crystal, space group, functional, sizes of the largest moments within atomic spheres (Mn) [μB]
CoMnIO6, P-31c, HSE06, 4.31